{"formula": "F-43m AlP host with zinc incorporated at 3.12% of the aluminum lattice positions (7.6×10²⁰ cm⁻³)", "case": "periodic array of neutral dopants, at the undoped r2SCAN lattice, site symmetry -43m", "xc": "r2SCAN meta-GGA", "remark": "not checked against measurements", "mean nearest-neighbor distance of Zn [Å]": 2.375, "displacement of Zn from the lattice site [Å]": 0.00, "mean nearest-neighbor distance of the replaced atom in the undoped host [Å]": 2.372}
{"formula": "AlSb:Zn (F-43m, [Zn] = 1.1×10²¹ cm⁻³, 6.25% of the Al sublattice)", "case": "periodic array of neutral dopants, at the undoped r2SCAN+rVV10 lattice, site symmetry -43m", "xc": "r2SCAN meta-GGA", "remark": "not checked against measurements", "mean nearest-neighbor distance of Zn [Å]": 2.628, "displacement of Zn from the lattice site [Å]": 0.00, "mean nearest-neighbor distance of the replaced atom in the undoped host [Å]": 2.667}